* AlMnRu2 (space group Fm-3m, #225): r²SCAN formation energy from the elements -0.49 eV/atom